When the neutral point defect Vac_As (site 2 of 3) in Al₆GaAs₇ (R3) (supercell size: 56 atoms) is calculated with HSE, the average nearest-neighbor outward relaxation at the defect site is -0.217 angstrom and the greatest distance moved by any host atom is 0.242 angstrom.
When ordered MgS₀.₂Se₀.₈ (Imm2) is calculated with r²SCAN, the volume per atom is 25.4 Å³/atom.